Within MS-B86bl, the (010) surface of SrSnS2 (Pmn21) (11.8 Å film) (remark: doubtful: it includes the strain energy of another functional's geometry) is found to have a surface formation energy of 0.3 J m⁻².

Within r2SCAN meta-GGA, the (010) face of SrS$_3$ (Aea2) (slab thickness = 4.0 Å) is found to have a surface formation energy of 0.3 J m⁻².

The (110) face of MgSc$_2$In (Pmmm) (slab thickness = 5.2 Å) was studied in r²SCAN+SOC, where its average DOS within approximately ±0.2 eV of the Fermi level equals 1.465 states/eV per atom.

Ga substituting for Zn in Sr3Cu2Zn2Sb4 (P-3m1) (1 in 6) was studied in r2SCAN meta-GGA, where its a equals 4.532 angstrom, its lattice parameter c equals 16.52 angstrom, its mean dopant-site bond length (CN = 4) equals 2.757 angstrom and its volume change per atom equals 0.443 %.

The (11-20) surface of UCu2As2 (P-3m1) (8.0 Å film) was studied in DFT (PBEsol), where its average DOS within approximately ±0.2 eV of the Fermi level equals 1.139 states/eV per atom, its spin polarization near E$_F$ equals 98.09 % and its largest local spin magnetic moment μ$_{spin}$ equals 2.106 μB.

Within r2SCAN meta-GGA, V$_4$AgAuS$_8$ (Cm) is found to have an average distance between Au and its 2 nearest neighbours of 2.312 angstrom and an average distance between Ag and its 2 nearest neighbours of 2.337 angstrom.

Hf replacing Ta (next to 8 W) in Ta$_4$W$_3$Ir (Pmmm) (x_Hf = 6.25%) was studied in DFT (PBEsol), where its average DOS within approximately ±0.4 eV of the Fermi level equals 0.539 states/eV per atom.

TaV$_2$Co$_5$ (I4/mmm) was studied in BEEF-vdW (remark: doubtful: it includes the strain energy of another functional's geometry), where its formation enthalpy equals -0.1 eV per atom.

Within r²SCAN+D3(BJ)-ATM, CdZn$_2$Se$_3$ (P31m) is found to have a volume per atom of 24 Å³/atom.

Within HSE06 hybrid DFT, MgAu8Al2 (C2/m) is found to have an average DOS within approximately ±0.4 eV of the Fermi level of 0.200 states/eV per atom.

Within PET-OMAD-S (machine-learned potential), AgCu3 (P4/nmm) (remark: without LO-TO splitting) is found to have a highest phonon wavenumber at q = 0 (without LO–TO splitting) of 246 cm⁻¹.

Within HSE06 hybrid DFT, neutral antisite Ta on the W sublattice in Ta$_3$W (R-3m) (32-atom cell, W-rich growth conditions) (remark: doubtful: it includes the strain energy of another functional's geometry) is found to have an E$_f$ of 0.0 eV.

Within HSE06 hybrid DFT, the (11-20) face of La$_2$Pt$_2$SbP (P3m1) (slab thickness = 4.4 Å) is found to have a calculated E$_{gap}$ of 0.7 eV.

RuSe$_2$ (C2/m) was studied in SG4, where its average DOS within approximately ±0.4 eV of the Fermi level equals 0.413 states/eV per atom.

Ti$_2$Co$_3$Ir (R-3m) was studied in DFT-LDA, where its average DOS within approximately ±0.4 eV of the Fermi level equals 1.444 states/eV per atom.

Within r2SCAN meta-GGA, Bi substituting for Sn in a sheet of SnTeS4 (1 in 12) is found to have an a of 3.749 angstrom, a unit-cell parameter b of 6.521 angstrom, a thickness t measured between outermost atomic centres of 3.216 angstrom, a mean dopant-site bond length (CN = 6) of 2.813 angstrom and a per-atom area change ΔA/A$_0$ of 0.494 %.

Within PET-OMat-S (machine-learned potential), CoAu$_2$Zn$_5$ (I4/mmm) is found to have a formation enthalpy of -0.1 eV per atom.

Within r²SCAN+rVV10, In2AlAsSb2 (I-4m2) is found to have a volume per atom of 31 Å³/atom.

Experimentally, ZrPd2In (Fm-3m) has a band gap of 0 eV (Heusler, a metal, no gap). Within DFT-LDA, ZrPd$_2$In (Fm-3m) is found to have a calculated E$_{gap}$ of 0.0 eV.

Within r2SCAN meta-GGA, BaMgSe$_2$O$_8$ (R-3) is found to have a Voigt–Reuss–Hill shear modulus of 32.66 GPa, an E$_{Hill}$ of 81.13 GPa, an elastic modulus C$_{11}$ of 113.5 GPa, an elastic modulus C$_{12}$ of 32.40 GPa, an elastic modulus C$_{13}$ of 34.32 GPa and an elastic modulus C$_{33}$ of 61.42 GPa.

MgPb$_2$S$_2$Se (I4/mmm) was studied in HSE06 hybrid DFT, where its calculated largest energy gap near the Fermi level equals 1.594 eV and its calculated energy of the lowest unoccupied state relative to the highest occupied state equals 1.594 eV.

Fe$_2$Bi$_3$SbF$_{16}$ (Cm) was studied in HSE06 hybrid DFT, where its calculated E$_{gap}$ equals 3.2 eV.

Within r²SCAN+rVV10, Fe replacing Ga (next to 1 In, 1 S and 2 Se) in a sheet of InGa$_3$Se$_3$S (1 of 12 replaced) is found to have a net magnetic moment of the simulation cell (spin only) of 3 μB and a largest local spin magnetic moment μ$_{spin}$ of 3.039 μB.

Within DFT (PBEsol), the (001) surface of scheelite-type CaMoO4 (I41/a) (11.3 Å film) is found to have a CBM depth below vacuum of 4.1 eV.